DFT results

Crystal, System, Functional, Remark, Result
O vacancy with added S near the amorphous HfO₂/amorphous In₃GaZn₂O₈ interface, 0.1 Å into the amorphous HfO2 from interface 1, r²SCAN, one site in one model; a metastable level in HSE06; the glass itself may hold the carrier; the defect moves or rebonds away from this site; includes a wider rearrangement of the stack; the same calculation in HSE06 missed its lab check, transition level above valence band of amorphous In3GaZn2O8 (+6/+5) 1.13 eV
an O vacancy with 2 N in place of 2 O beside it near the interface of amorphous Al2O3 on amorphous In3GaZn2O8, 0.4 Å into the amorphous In3GaZn2O8 from interface 1, HSE, one site in one model; a metastable level; the glass itself may hold the carrier; involves a charge at which two N have bonded as N2 or its anion; includes a wider rearrangement of the stack; an unsure charge correction; this method missed its lab check, transition level above valence band of amorphous In3GaZn2O8 (+5/+4) 1.98 eV